Computed values

AlCu3 (space group Cmmm), on the lattice of NiCu3; GGA-PBEsol; electron-phonon coupling constant λ: 0.227; electronic mean free path at T = 300 K: 21.57 nm
TlPF6 (space group R-3m), +1.6% biaxial strain in the (0001) plane, other dimensions held; HSE06+BSE; electron–hole binding energy of the lowest direct excitonic state: 1.614 eV; spectral position of the lowest-energy bright exciton: 6.084 eV; refractive index at 589 nm including excitonic effects: 1.638